First-principles data

magnesium cadmium oxide (Mg5CdO6) in #12, on the lattice of Mg5ZnO6 | PBE | avg. NN distance rNN 2.064 angstrom | avg. NN distance at the Cd site (6 neighbors) 2.244 angstrom
Ge2BiSbS5 in R3m | r2SCAN | electronic density of states near the Fermi level (within about 0.2 eV) 0.107 states/eV per atom